Computed values

1. ZrTiAs$_{2}$ in #156, P3m1 ordered phase, 23% dissimilar pairs: PET-OMat-S (machine-learned potential) relative energy taking the P$\bar{6}$m2 atomic ordering with 27% unlike-species pairs as zero 2.839 meV atom⁻¹